{"formula": "tetragonal BaHfO2S", "sg": "P4/mmm", "case": "under 3 GPa", "xc": "GGA-PBE", "lattice constant a [angstrom]": 4.222, "length of lattice vector c [angstrom]": 5.050, "D_calc [g/cm3]": 7.007, "mean nearest-neighbour (NN) spacing [angstrom]": 2.369, "average Ba-site bond length (4 nearest neighbors) [angstrom]": 2.986}
{"formula": "PtNiGeSi", "sg": "Pm", "case": "at 10 GPa", "xc": "SCAN", "DOS near EF (about ±0.2 eV) [states/eV per atom]": 0.296}
{"formula": "hexagonal Pt2Si3", "sg": "P6_3/mmc", "case": "-0.75% (0001) biaxial strain", "xc": "MACE-MPA-0 (machine-learned potential)", "strain energy [meV atom⁻¹]": 1.550, "average of the two in-plane principal stresses (tension taken as positive) [GPa]": -2.084}
{"formula": "Ba2ScNbO6", "sg": "P4/mmm", "case": "at 7.5 GPa", "xc": "r²SCAN", "cell volume per atom [A^3/atom]": 13.4}
{"formula": "orthorhombic MoO5W", "sg": "Amm2", "case": "+2.4% (001) biaxial strain", "xc": "r²SCAN", "lattice constant a [angstrom]": 3.881, "unit-cell parameter b [angstrom]": 3.826, "length of lattice vector c [angstrom]": 12.87, "D_calc [g/cm3]": 6.255, "mean nearest-neighbour (NN) spacing [angstrom]": 1.919, "distance from oxygen to the closest atom in its first coordination shell [angstrom]": 1.831}
{"formula": "2H-SiC", "sg": "P63mc", "xc": "GGA-PBE", "c33 [GPa]": 533.3, "c44 [GPa]": 151.6, "Poisson's ratio (Voigt–Reuss–Hill average)": 0.163, "theoretical Vickers hardness (Hv, empirical model) [GPa]": 27.95, "longitudinal acoustic velocity (polycrystalline average) [km/s]": 12.04, "isotropic aggregate VS [km/s]": 7.641, "lab value": "SiC (6H, P63mc): Poisson's ratio 0.17; SiC (phase not stated): longitudinal speed of sound 12 km/s (ceramic, 298 K, hot-pressed), transverse speed of sound 7640 m/s (ceramic, density 3.1 g/cm3, acoustic microscopy pulse echo); SiC (α, P63mc): Vickers hardness 2500 kgf/mm² (pressureless-sintered dense commercial ceramic)"}
{"formula": "CoPdSi2", "sg": "P21", "xc": "r²SCAN", "lattice constant a [angstrom]": 4.599, "unit-cell parameter b [angstrom]": 4.619, "length of lattice vector c [angstrom]": 4.613, "D_calc [g/cm3]": 7.511, "mean nearest-neighbour (NN) spacing [angstrom]": 2.379, "∠(a, c) of the conventional cell [deg]": 92.04}
{"formula": "tetragonal CdMgO4Pb2", "sg": "P4mm", "xc": "r2SCAN+rVV10", "formation energy per atom [eV per atom]": -1.53}
{"formula": "Cd5ZnTe6", "sg": "R3", "xc": "HSE06@PBE", "calculated VBM–CBM gap [eV]": 1.54}
{"formula": "hexagonal ordered Sr0.5Ca0.5O", "sg": "P-6m2", "case": "+1% strain applied along the [1-100] axis", "xc": "PBE0@PBE", "calculated Eg (direct) [eV]": 5.670}
{"formula": "tetragonal Te8WZr", "sg": "P422", "xc": "r²SCAN", "DOS near EF (about ±0.2 eV) [states/eV per atom]": 0.263}
{"formula": "NiAs-type NiBi", "sg": "P63/mmc", "xc": "DFT-LDA", "DOS near EF (about ±0.2 eV) [states/eV per atom]": 0.630, "average band velocity magnitude at EF [10⁵ m/s]": 6.248}
{"formula": "C15 MgZn2", "sg": "Fd-3m", "case": "-2% biaxial strain in the (001) plane", "xc": "revPBE", "DOS near EF (about ±0.2 eV) [states/eV per atom]": 0.233}
{"formula": "tetragonal Co7Fe", "sg": "P4/mmm", "case": "+3.38% [110]/[001] shear strain", "xc": "EAM (force field)", "strain energy [meV atom⁻¹]": 3.953, "shear stress component [GPa]": 3.382}
{"formula": "rhombohedral CdHgSSe", "sg": "R3m", "case": "under 2 GPa", "xc": "GGA-PBEsol", "lattice constant a [angstrom]": 4.188, "length of lattice vector c [angstrom]": 20.53, "D_calc [g/cm3]": 6.774, "mean nearest-neighbour (NN) spacing [angstrom]": 2.542, "distance from mercury to the closest atom in its first coordination shell [angstrom]": 2.517, "largest Hg–ligand distance in the first coordination shell [angstrom]": 2.610}
{"formula": "tetragonal AgCu2Sn", "sg": "P4/mmm", "xc": "GGA-PBE", "isotropic aggregate VS [km/s]": 1.604, "θD from the mean sound velocity [K]": 213.1}